DFT results

| Formula | Space group | Case | Functional | Remark | Result |
|---|---|---|---|---|---|
| dried amorphous SiO2, with strained, exposed Si and 1.4 free OH per nm² | - | C atom (in C5HF6O2; bonded to H and 2 C) of reacted hexafluoroacetylacetone (enol) (split into C5HF6O2 (on Si) and H (on O)), coverage 0.69 per nm² | r²SCAN ΔSCF on r²SCAN+rVV10 geometries | not checked against measurements; one small patch, and a learned potential made the glass; the surface is metastable, as it has a lower form; other products may be lower | C 1s core-level shift (CLS) referenced to C bonded to H and 2 C atoms in gas-phase hexafluoroacetylacetone (Hhfac) -0.57 eV; initial-state part of the C 1s shift (relative to C bonded to H and 2 C in gaseous Hhfac) 0.23 eV; final-state (screening) part of the C 1s shift (relative to C bonded to H and 2 C in gaseous Hhfac) -0.80 eV |
| hydrogen-terminated silicon (111) with one hydrogen atom on each outermost silicon atom | - | C atom (in C9H24HfN3; bonded to 2 H, N and C; one of 3 alike) of the adsorbed product of the step Si-H* + Hf(NEtMe)4 → Si-Hf(NEtMe)3* + HNEtMe, coverage 0.87 per nm² | HSE06 ΔSCF on r²SCAN+rVV10 geometries | not checked against measurements; the product may have lower forms | EB(C 1s) − EB(C 1s of C bonded to 2 H, N and C in gas-phase Hf(NEtMe)4) 0.02 eV |
| clean (0001) surface of ruthenium | - | C atom (in C14H17Ru; bonded to 3 C and Ru; C-C 1.43 to 1.50 Å, C-Ru 2.17 Å) of the adsorbed product of the step Ru(EtCp)2 → C14H17Ru* + H* (Ru(EtCp)2 dissociates at a C-H bond of an ethyl's CH3), coverage 0.99 per nm² | PBEsol ΔSCF on r²SCAN+rVV10 geometries | not checked against measurements; the product may have lower forms; the hole is probably overscreened in this small cell; a charge-transfer final state, so the main line may lie higher | core-level C 1s binding-energy shift (relative to C bonded to 3 C and Ru in gaseous Ru(EtCp)2, after adding the adsorbate-free surface's work function) 0.55 eV |
| clean (110) surface of tungsten | - | C atom (in C6H15NSi; bonded to 2 H and C, and to 2 W of the surface) of reacted SiH3(NiPr2) (split into C6H16NSi (on W) and H (on W)), coverage 0.88 per nm² | RPBE ΔSCF on r²SCAN+rVV10 geometries | not checked against measurements; other products may be lower | binding-energy shift ΔEB of the C 1s level from that of C bound to 3 H and one C in gaseous SiH3(NiPr2) after addition of the adsorbate-free surface's work function φ -1.48 eV |
| bare RuAl(110) surface | - | C atom (bonded to 3 H and B) of intact adsorbed BMe3, coverage 1.00 per nm² | RPBE ΔSCF on r²SCAN+rVV10 geometries | not checked against measurements | core-level C 1s binding-energy shift (relative to C bonded to 3 H and B in gaseous BMe3, after adding the adsorbate-free surface's work function) -1.90 eV |
| bare TiN(100) surface | - | C atom (bonded to 3 H and N; one of 2 alike) of intact adsorbed SiMe3(NMe2), coverage 0.86 per nm² | r²SCAN ΔSCF on r²SCAN+rVV10 geometries | not checked against measurements; the hole is probably overscreened in this small cell | C 1s binding energy plus the adsorbate-free surface's work function, minus the 1s binding energy of C bonded to 3 H and one N in gas-phase Me3SiNMe2 -1.36 eV; final-state component of the C 1s CLS vs C bonded to 3 H and N in Me3SiNMe2(g), with the adsorbate-free surface work function Φ added -2.20 eV |
| amorphous Al2O3 with 7.2 OH per nm² | - | C atom (bonded to 3 H and Si; one of 3 alike) of intact adsorbed SiMe3(OH), coverage 0.90 per nm² | r²SCAN ΔSCF on r²SCAN+rVV10 geometries | not checked against measurements; one small patch, and a learned potential made the glass; the surface is metastable, as it has a lower form | core-level C 1s binding-energy shift (relative to C bonded to 3 H and Si in gaseous SiMe3(OH)) 0.23 eV; initial-state part of the C 1s shift (relative to C bonded to 3 H and Si in gaseous SiMe3(OH)) 1.10 eV; final-state (screening) part of the C 1s shift (relative to C bonded to 3 H and Si in gaseous SiMe3(OH)) -0.87 eV |
| hydroxylated monoclinic HfO2 (-111) facet with 2.3 terminal OH and 2.3 μ-OH groups per nm² | - | C atom (bonded to 3 C and Hf; one of 2 alike) of intact adsorbed Hf(MeCp)2Me(OMe), coverage 0.76 per nm² | PBEsol ΔSCF on r²SCAN+rVV10 geometries | not checked against measurements | core-level C 1s binding-energy shift (relative to C bonded to 3 C and Hf in gaseous Hf(MeCp)2Me(OMe)) -0.33 eV |
| SiO2/4H-SiC (polar faces) | - | C atom (bonded to 1 C at 1.38 Å and 2 Si at 1.84 to 1.87 Å; bonded to the added C; 3.3 Å into the 4H-SiC from the interface at the C face (000-1) of 4H-SiC) at interstitial C (charge 0; 2.4 Å into the 4H-SiC from the interface at the C face (000-1) of 4H-SiC) in a stack | r²SCAN ΔSCF on HSE06 geometries | atoms' shifts narrowly missed their lab check; one small model of the interface | XPS binding-energy shift of C 1s from the same atom's defect-free value 0.35 eV |
| bare amorphous InGaZnO4 substrate | - | C atom (bonded to 3 C and Pt) of intact adsorbed Pt(MeCp)Me3, coverage 0.86 per nm² | r²SCAN ΔSCF on r²SCAN+rVV10 geometries | not checked against measurements; one small patch, and a learned potential made the glass | core-level C 1s binding-energy shift (relative to C bonded to 3 C and Pt in gaseous Pt(MeCp)Me3) 0.53 eV; initial-state part of the C 1s shift (relative to C bonded to 3 C and Pt in gaseous Pt(MeCp)Me3) 1.58 eV; final-state (screening) part of the C 1s shift (relative to C bonded to 3 C and Pt in gaseous Pt(MeCp)Me3) -1.05 eV |
| bare NiSi(010), in the setting Pnma, whose b is the shortest axis | - | C atom (in C10H10Ru; bonded to 2 C and Ru, and to Si of the surface) of reacted RuCp2 (rearranged), coverage 0.89 per nm² | RPBE ΔSCF on r²SCAN+rVV10 geometries | not checked against measurements; the thin slab distorts; the surface is metastable, as it has a lower form; other products may be lower | C 1s core-electron binding energy shift (ΔCEBE) from C attached to H, 2 C and Ru in an isolated RuCp2 molecule after adding the work function of the surface without adsorbate -0.98 eV |
| bare (-111) surface of monoclinic ZrO2 | - | C atom (bonded to H and 2 C; one of 5 alike) of intact adsorbed aniline, coverage 0.75 per nm² | HSE06 ΔSCF on r²SCAN+rVV10 geometries | not checked against measurements | core-level C 1s binding-energy shift (relative to C bonded to H and 2 C in gaseous aniline, 1.39 and 1.39 Å from its heavy neighbours) -0.04 eV |
| clean (110) surface of molybdenum | - | C atom (in CH3Al; bonded to 3 H and Al) of the adsorbed product of the step AlMe2* → AlMe* + Me* (earlier: AlMe3 monomer dissociates at its bond to Me), coverage 0.89 per nm² | r²SCAN ΔSCF on r²SCAN+rVV10 geometries | not checked against measurements; the product may have lower forms; a charge-transfer final state, so the main line may lie higher | C 1s binding energy plus the adsorbate-free surface's work function, minus the 1s binding energy of C bonded to 3 H and Al in gaseous AlMe3 -1.28 eV; final-state (screening) part of the C 1s shift (relative to C bonded to 3 H and Al in gaseous AlMe3, after adding the adsorbate-free surface's work function) -2.11 eV |
| β-Si3N4(0001) surface with 6.0 NH2 and 6.0 NH groups per nm² | - | C atom (in C6H19HfN4; bonded to 2 H, N and C; one of 2 alike) of the adsorbed product of the step N-Hf(NEtMe)3* + N2H4 → N-Hf(NEtMe)2(NHNH2)* + HNEtMe (earlier: Hf(NEtMe)4 binds at N-H and loses NEtMe as HNEtMe), coverage 0.67 per nm² | r²SCAN ΔSCF on r²SCAN+rVV10 geometries | not checked against measurements; the product may have lower forms | EB(C 1s) − EB(C 1s of C bonded to 2 H, N and C in gas-phase Hf(NEtMe)4) -1.46 eV; initial-state part of the C 1s shift (relative to C bonded to 2 H, N and C in gaseous Hf(NEtMe)4) -0.59 eV; final-state (screening) part of the C 1s shift (relative to C bonded to 2 H, N and C in gaseous Hf(NEtMe)4) -0.87 eV |
| bare CoSi2(111), ending in a Si-Co-Si trilayer | - | C atom (in C2F3O; bonded to O and C, and to Co of the surface) of reacted CF3COOH (split into OH (on Co and Si) and C2F3O (on Co and Si)), coverage 0.91 per nm² | PBEsol ΔSCF on r²SCAN+rVV10 geometries | not checked against measurements; other products may be lower | binding-energy shift ΔEB of the C 1s level from that of C bound to 2 O and one C in gaseous CF3COOH after addition of the adsorbate-free surface's work function φ -5.88 eV |
| clean (111) surface of iridium | - | C atom (bonded to H and 2 C, and to Ir of the surface; C-C 1.50 to 1.52 Å, C-surface Ir 2.10 Å; one of 2 alike) of intact adsorbed RuCp2, coverage 0.98 per nm² | RPBE ΔSCF on r²SCAN+rVV10 geometries | not checked against measurements; partly dissociated, with a bond stretched by over 18%; at best metastable, as a reacted form is lower | C 1s core-electron binding energy shift (ΔCEBE) from C attached to H, 2 C and Ru in an isolated RuCp2 molecule after adding the work function of the surface without adsorbate -1.02 eV |
| 4H-SiC | P6_3mc, no. 186 | ruthenium interstitial (Ru_i), 4H polytype, charge -2, atom: C with 4 Si at 1.74 to 2.02 Å and 1 Ru at 2.09 Å, 2.1 Å from the defect | PBEsol ΔSCF on r²SCAN geometries | such values missed their lab check | C 1s BE shift referenced to the same crystallographic site in the pristine host -0.99 eV; C 1s binding energy minus its site-averaged value in the defect-free lattice -0.97 eV |
| Si2N2O | Cmc21 | C on N's site next to a vacancy of O, charge -1, atom: C with 3 Si at 1.75 to 1.76 Å, part of the defect | r²SCAN ΔSCF | such values missed their lab check | ΔEB(C 1s) relative to C_N (q = -1) 0.11 eV; initial-state component of the C 1s XPS chemical shift, referenced to carbon substituting for nitrogen in the -1 charge state 0.28 eV; final-state contribution to the C 1s core-level shift relative to C on the N site in charge state -1 -0.17 eV |
| Si0.5Ge0.5(100)-(2×1), with one H on each dimer atom | - | C atom (bonded to 3 H and N; one of 2 alike) of intact adsorbed 1,3-dimethylimidazol-2-ylidene, coverage 0.82 per nm² | r²SCAN ΔSCF on r²SCAN+rVV10 geometries | not checked against measurements; one random arrangement of the alloy; at best metastable, as a reacted form is lower; a bond of the surface opens | core-level C 1s binding-energy shift (relative to C bonded to 3 H and N in gaseous IMe) -0.09 eV; initial-state part of the C 1s shift (relative to C bonded to 3 H and N in gaseous IMe) 1.75 eV; final-state (screening) part of the C 1s shift (relative to C bonded to 3 H and N in gaseous IMe) -1.84 eV |